First-principles data

| formula | symmetry | functional | remark | energy relative to the composition-weighted average of PbB2O3F2 and PbB2S3F2 in their P31m forms [meV/atom] |
|---|---|---|---|---|
| monoclinic PbB2SO2F2 | Cm | DFT (LDA) | doubtful: the cell and its end members may not have kept one structure | 48.07 |
| monoclinic PbB2S2OF2 | Cm | rVV10 | doubtful: the cell and its end members may not have kept one structure | 52.34 |